{"formula": "La-doped 180° (010) domain wall (La on the Hf site) in the polar orthorhombic Pca2_1 phase of Hf0.5Zr0.5O2", "case": "with the tetragonal pattern kept and the polar layers in register, cations ordered in planes that alternate along c, at -2% biaxial strain across the polar axis, charge -1, defect at (0, 0, 0) of the non-polar parent's cell, one defect per 53 Å² of wall", "xc": "PBEsol on r2SCAN+rVV10 geometries", "remark": "not checked against measurements; the periodic cell distorts the wall's potential step; a lower state, in which the wall leaves or distant rows reverse, isn't counted; uncorrected for its images' field, which can attract the wall", "binding energy of the defect to the domain wall, positive for attraction [eV]": 0.426}
{"formula": "CH2F⁻ + CH2F channel of DEA to gaseous CH2FCH2F", "case": "parent molecule: 1,2-difluoroethane", "xc": "PBE0-D3(BJ)//ωB97X-D3(BJ)", "remark": "not checked against measurements", "thermodynamic threshold (T = 0 K) [eV]": 3.77}
{"formula": "amorphous HfO2 with 6.7 OH per nm²", "case": "Zr atom (bonded to 4 Cl, and to 2 O of the surface) of intact adsorbed ZrCl4, coverage 0.84 per nm²", "xc": "r2SCAN ΔSCF on r2SCAN+rVV10 geometries", "remark": "its lab check passed, but had no case like this; one small patch, and a learned potential made the glass; its calibration, in a metal, may not carry over; a bond of the surface opens; less sure for a transition metal in a compound", "Zr 3d5/2 BE (vs. E_vac of the adsorbate-free surface, one-point calibration to experiment) [eV]": 186.76}
{"formula": "gas-phase dissociation AuMe3⁻ → AuMe2 + CH3⁻", "xc": "ωB97M-V//ωB97X-D3(BJ)", "remark": "not checked against measurements", "energy change on dissociation at 0 K [eV]": 2.96}
{"formula": "bixbyite indium oxide", "sg": "Ia-3, #206", "case": "H at an interstitial site (H_i), [defect] = 1×10²⁰ cm⁻³, q = +1, ignoring scattering from mobile carriers", "xc": "r2SCAN + T-matrix and Boltzmann transport", "remark": "this method missed its lab check on dopants that give free carriers; the defect's scattering is probably a little low", "lattice thermal conductivity κ_L at 300 K with the defect modeled as a massless force-constant perturbation [W m-1 K-1]": 12.8}
{"formula": "Mo(CO)2(NO)/Mo(111)", "xc": "rev-vdW-DF2", "Mo–N bond length in the adsorbate [Å]": 2.11, "N–O bond length in the adsorbate [Å]": 1.45}
{"formula": "Al(hfac)(CH3)2 adsorbed on Rh(111)", "case": "hfac: hexafluoroacetylacetonate", "xc": "RPBE//rev-vdW-DF2", "remark": "the same calculation in rev-vdW-DF2 missed its lab check; a bond is so stretched that an adsorbate may be little more than its pieces; some starts fell apart, so it may be short-lived", "adsorption energy E_ads (negative = bound) [eV]": 0.30, "formation energy relative to Al(s), CH4(g), H2O(g), HF(g) and H2(g) [eV]": 11.34}
{"formula": "O-site F dopant in a-InGaZnO4", "case": "nearest neighbors of the original O atom: Zn (1.97 Å), Ga (2.01 Å), In (2.11 Å), In (2.54 Å), E_F = E_C, vs. ½F2 and ½O2", "xc": "HSE06 (relaxed in HSE06)", "remark": "a learned potential made the glass; not checked against measurements; one site in one model", "defect formation energy E^f[X^q] for q = +1 [eV]": -1.06}
{"formula": "an intermediate of the gas-phase insertion ZrF4 + SiH2 → Zr(SiH2F)F3", "case": "singlet, with both the old and the new bonds", "xc": "ωB97M-V//ωB97X-D3(BJ)", "remark": "not checked against measurements", "relative enthalpy at 298 K (vs. separated reactants) [kJ mol⁻¹]": -103.0}
{"formula": "dried amorphous SiO2, with strained, exposed Si and 1.4 free OH per nm²", "case": "reacted Si2Cl6 (split into Cl5Si2 (on O) and Cl (on Si)), coverage 0.69 per nm²", "xc": "r2SCAN on r2SCAN+rVV10 geometries", "remark": "one small patch, and a learned potential made the glass; the surface is metastable, as it has a lower form; other products may be lower", "adsorbate-induced vacuum level shift relative to the adsorbate-free surface [eV]": 0.07}
{"formula": "CH3CHCH2* decomposition to CH2CHCH2* + H* over Co/Si-terminated CoSi(100) with 15.4 atoms/nm² of predeposited silicon", "case": "simulation cell of 1.17 nm² in the surface plane", "xc": "RPBE//rev-vdW-DF2", "remark": "the surface itself rearranges; the layer rearranges into a higher form than its reference, and a lower one may exist; the barrier may be too high, as the path starts above the reactants' lowest state", "reverse barrier height, E_b,rev, from products at infinite separation on the surface [eV]": 1.38}
{"formula": "diamond-cubic Ge", "sg": "Fd-3m", "case": "Mo on Ge's site, net spin 2 μB at charge 0 and 1 μB at charge -1", "xc": "DD-r2SCAN", "remark": "the spin is unsure; one charge would lose its carrier to a band; such values missed their lab check", "vertical optical transition energy for electron ionization at q = -1 [eV]": 0.06, "vertical emission energy for radiative hole capture at charge state -1 [eV]": 0.64}